Simulation summary

rev-vdW-DF2 gives an ordered monolayer of the alcohol C10H5F17O (R-OH → RO* + ½ H2, R = 1H,1H,2H,2H-perfluorodecyl) on bare Rh(111) (3.22 molecules per nm², 2 per cell) (remark: this kind of calculation missed its lab check) a monolayer thickness (from the uncoated surface's top atom to the molecules', not counting H) of 12.9 Å.
rev-vdW-DF2 predicts that an ordered monolayer of the carboxylic acid C5H10O2 (R-COOH → RCOO* + H*, R = butyl, H* on a surface anion) on bare (10-10) surface of GaN (2.43 molecules per nm², 2 per cell) (remark: this kind of calculation missed its lab check) has a monolayer thickness (from the uncoated surface's top atom to the molecules', not counting H) of 4.0 Å.
rev-vdW-DF2 predicts that an ordered monolayer of the phosphonic acid C6H2F5O3P (R-PO(OH)2 → RPO3H* + ½ H2, R = pentafluorophenyl) on clean Pt(111) single-crystal surface (3.75 molecules per nm², 2 per cell) (remark: this kind of calculation missed its lab check; includes a rearrangement of the surface) has a monolayer thickness (from the uncoated surface's top atom to the molecules', not counting H) of 8.8 Å.
rev-vdW-DF2 gives an ordered monolayer of the carboxylic acid C13H26O2 (R-COOH → RCOO* + H*, R = dodecyl, H* on a surface anion) on bare wurtzite ZnO(10-10) (4.47 molecules per nm², 3 per cell) (remark: this kind of calculation missed its lab check) a monolayer thickness (from the uncoated surface's top atom to the molecules', not counting H) of 14.6 Å.